DFT results

Q: What does r²SCAN give for orthorhombic AgAl$_{5}$ (space group Pmmm, orthorhombic)?
A: The V/N is 16 A^3/atom.

Q: What does optB86b-vdW give for Hf2ZnN (space group R-3m) (-1.2% biaxial strain in the (0001) plane)?
A: The mean density of states in a window of roughly ±0.2 eV centred on E$_{F}$ is 0.436 states/eV per atom, the energy difference ΔE with respect to the unstrained lattice is 4.087 meV/atom and the mean biaxial stress (tension positive) is -3.396 GPa.

Task: estimate the PBEsol result for tetragonal NaCa$_{2}$BiO (space group P4/mmm, tetragonal) (remark: doubtful).
Answer: relative permittivity ε$_{r}$ (electronic contribution, averaged over directions) 12.93, mean phonon thermal conductivity κ$_{ph}$ at a temperature of 300 K 3.636 W/mK, phonon thermal conductivity perpendicular to the c-axis at room temperature 3.831 W/mK, c-axis component of the lattice thermal conductivity tensor at room temperature 3.247 W/mK, lattice thermal conductivity (κ$_{xx}$ + κ$_{yy}$ + κ$_{zz}$)/3 at room temperature with one isotope per element 3.659 W/mK and polarization-averaged long-wavelength refractive index 3.596

Q: What does r²SCAN give for orthorhombic Ba$_{4}$SrAu$_{2}$S$_{4}$O$_{4}$ (space group Immm, orthorhombic)?
A: The ρ is 5.928 g/cm^3, the mean nearest-neighbour distance is 2.366 Å, the unit-cell parameter a is 7.641 Å, the lattice parameter b is 8.805 Å, the cell parameter along the c axis is 10.19 Å and the mean nearest-neighbor distance d$_{NN}$(O) is 2.065 Å.

Task: estimate the PBEsol result for orthorhombic Ba$_{2}$AlSi$_{3}$ (space group Imm2, orthorhombic).
Answer: polycrystalline longitudinal elastic wave velocity v$_{l}$ 4.743 km/s, isotropic aggregate V$_{S}$ 2.826 km/s and θ$_{D}$^el 317.9 K

Task: estimate the r²SCAN result for monoclinic Sn$_{6}$S$_{3}$SeTe$_{2}$ (space group C2/m, monoclinic).
Answer: V/N 27 A^3/atom

Task: estimate the PBE0-1/3 result for Mg3HgZn4Se8 (space group P3m1).
Answer: calculated direct gap E$_{g}$,dir 2.784 eV

Task: estimate the AM05 result for monoclinic SrCa$_{4}$CdTe$_{6}$ (space group C2/m, monoclinic) (remark: doubtful: it includes the strain energy of another functional's geometry).
Answer: formation enthalpy -1.4 eV per atom

Task: estimate the HSE06 result for tetragonal HfPtZnCu (space group I$\bar{4}$m2, tetragonal).
Answer: calculated energy gap 0.0 eV

Q: What does PBEsol give for tetragonal MgZrGa$_{2}$ (space group P4/mmm, tetragonal)?
A: The bulk elastic modulus is 94 GPa.

Q: What does LDA give for CsK2Ag2H5 (space group C2/m) (on the lattice of CsK2Na2H5)?
A: The calculated direct gap E$_{g}$,dir is 1.040 eV.

Task: estimate the HISS result for HfMo3CN3 (space group Amm2).
Answer: mean density of states in a window of roughly ±0.2 eV centred on E$_{F}$ 0.308 states/eV per atom